DFT results

CoNi<sub>4</sub> in I4/m, no. 87 was studied in MS-B86bl, where its net magnetic moment μ equals 0.91 μB/atom. Within GGA-PBEsol, HgZnSeTe in Pmn21 is found to have an E<sub>form</sub> of -0.34 eV per atom.